Calculated properties

With PBE, we obtain for GeSi3 (space group P-4m2) a G_Hill of 59.63 GPa, a Young's modulus (Voigt–Reuss–Hill average) of 143.9 GPa, an elastic stiffness constant C11 of 169.7 GPa, an elastic stiffness constant C12 of 25.35 GPa and an elastic stiffness constant C13 of 51.53 GPa.
Calculations on Ru₂RhCo (space group Pmm2) ((001) plane strained biaxially by +3%) with vdW-DF-C09 yield a density of states within about 0.4 eV of the Fermi energy of 1.270 states/eV per atom and a largest single-site spin moment (m_max) of 1.189 Bohr magnetons.
Calculations on CuSbSe₂ (space group R3m) (at a pressure of 2 GPa) with PBE yield a density of states within about 0.2 eV of the Fermi energy of 0.460 states/eV per atom and a mean Fermi velocity ⟨vF⟩ of 4.009 10⁵ m/s.
Calculations on TiF (space group P6₃/mmc) (at a pressure of 10 GPa) with MACE-MPA-0 (machine-learned potential) yield a ΔH relative to P42/mmc of 92.89 meV/atom.
With vdW-DF-cx, we obtain for Cu₂CN₂ (space group I4/mmm) ((100) plane strained biaxially by -2.25%) a frequency of the lowest Γ-point optical mode (negative values denote imaginary frequencies) of 67.37 cm⁻¹.
With GFN1-xTB (tight binding), we obtain for WMo₂ReSe₈ (space group Pmm2) ((010) plane strained biaxially by -2%) (remark: doubtful: it relaxed to a cell whose proportions differ from the given one's by over 8%) a density of states within about 0.4 eV of the Fermi energy of 0.246 states/eV per atom, a strain energy of 6.928 meV/atom and a ⟨σ∥⟩ (tension positive) of -2.755 GPa.
Calculations on 4H-SiC (space group P63mc) (+0.75% biaxial strain in the (0001) plane) with PBE yield an a of 3.117 Å, a length of lattice vector c of 10.11 Å, a crystallographic density Dx of 3.129 g/cm³, an average nearest-neighbor distance of 1.903 Å, a shortest C–neighbor distance in the first coordination shell of 1.900 Å and a longest center-to-vertex distance in the C coordination polyhedron of 1.907 Å. When unstrained SiC (4H, P63mc) is measured, a = 3.081, c = 10.085 Å and the density is 3.22 g/cm³ (298 K, from lattice parameters).
Calculations on Sr₂ScNbO₆ (space group Amm2) with revPBE yield an electron band mass of 1.18 m0.
With r²SCAN, we obtain for SrHI (space group P4/nmm) a calculated E_gap of 3.76 eV.
Calculations on SrSc₂SnO₆ (space group R32) with PBE yield an electron band mass of 0.41 m0.
Calculations on rocksalt SrO (space group Fm3̄m) with PBEsol yield a bulk modulus B of 94 GPa. Experiment gives it a bulk modulus of 87.3 GPa (298 K, adiabatic).
With PBE, we obtain for CoCu (space group C2/m) an average of the 12 shortest interatomic distances from the Co site of 2.522 Å.